Calculated properties

## fluorinated α-Al2O3(0001), with 15.3 bridging F per nm², band of the antisymmetric Al-F stretch of F bonded to two Al (mixed with the Al-F stretch of F bonded to two Al; the higher in wavenumber of 2 such; 2 modes per cell), 1.4 nm² supercell
GGA-PBEsol results
bond length averaged over the stretching bonds: 1.823 Å

## α-cristobalite SiO2(101) surface with 4.9 single silanol groups per nm², band of the antisymmetric C-H stretch of CH3 bonded to N (the lower in wavenumber of 2 such; 3 modes per cell) at the reacting site after the step O-SiMe3* + Sn(NMe2)4 → O-Sn(NMe2)3* + SiMe3(NMe2) (earlier: SiMe3(NMe2) binds at O-H and loses NMe2 as HNMe2), 1.6 nm² supercell
r2SCAN+rVV10 results
remark: the product may have lower forms
bond length averaged over the stretching bonds: 1.097 Å
Cartesian force constant of the bonded pair projected onto the bond axis: 28.8 eV/Å²

## Mo(110) with no preadsorbed species, band of the symmetric Mo-C stretch of CH bonded to two C and three Mo (mixed with the Mo-C stretch of C bonded to three C and Mo; one mode per cell) at the reacting site after the step Pt(MeCp)Me3 → Pt(MeCp)Me2* + Me*, 1.1 nm² supercell
GGA-PBEsol results
remark: other bonds also changed, which the equation doesn't show; the product may have lower forms
bond length averaged over the stretching bonds: 2.381 Å

## β-Si3N4(0001) surface terminated with 6.0 NH2 and 6.0 NH per nm², band of the C-C stretch of CH2 bonded to C and Si (mixed with the rock of CH3 bonded to C; the higher in wavenumber of 2 such; one mode per cell) at the reacting site after the step N-H* + Si(nPr)Cl3 → N-Si(nPr)Cl2* + HCl, 1.5 nm² supercell
GGA-PBEsol results
remark: the product may have lower forms
bond length averaged over the stretching bonds: 1.525 Å

## amorphous InGaZnO4 with 6.9 OH/nm², band of the Ga-O stretch of OH bonded to Ga (one mode per cell) at the reacting site before the step O-SnMe3* + H2O → O-SnMe2(OH)* + CH4 (earlier: SnMe4 binds at O-H and loses Me as CH4), 1.2 nm² supercell
r2SCAN+rVV10 results
remark: one small patch, and a learned potential made the glass
bond length averaged over the stretching bonds: 1.829 Å
Cartesian force constant of the bonded pair projected onto the bond axis: 16.0 eV/Å²

## (-111) facet of monoclinic HfO2 hydroxylated to 2.3 terminal and 2.3 bridging OH sites per nm², band of the antisymmetric Hf-O stretch of O bonded to four Hf (one mode per cell) at the reacting site before the step O-H* + O-Hf(OH)3* → (O)2Hf(OH)2* + H2O (earlier: HfCl4 binds at O-H and loses Cl as HCl, then H2O replaces the grafted group's Cl with OH, releasing HCl (three times)), 1.3 nm² supercell
GGA-PBEsol results
bond length averaged over the stretching bonds: 2.213 Å

## Ru(0001), with a quarter layer of O in hcp hollows (2×2), band of the antisymmetric N-C stretch of CH3 bonded to N (mixed with the rock of CH3 bonded to N; the lower in wavenumber of 2 such; 2 modes per cell) at the reacting site after the step Ti(NMe2)4 → Ti(NMe2)3* + NMe2*, 1.0 nm² cell
rev-vdW-DF2 results
remark: the product may have lower forms
bond length averaged over the stretching bonds: 1.470 Å